rock-salt LaAs [Fm-3m], (111) surface, ending in half a plane of La over As by r2SCAN+rVV10 => surface formation energy 1.64 J/m²
ZrSi2-type HfSi₂(021) slab, Si-terminated, with Si and Hf beneath by r²SCAN => surface formation energy 1.40 J/m²
Cu2AuGaTe4 [I-42m], (102) surface, ending in Cu2AuGaTe4 over Cu2AuGaTe4 by r2SCAN+rVV10 => surface formation energy 0.49 J/m²
Ag₂PdIrF₈(110) slab [P-1], F-terminated, with F, F and AgF beneath by r²SCAN => surface formation energy 0.14 J/m²